ordered W₀.₅Mo₀.₅ (No. 25), +2.4% uniaxial strain along [010]; PBEsol; longest W bond length in the first coordination shell 2.765 Å; average lateral strain -0.688 %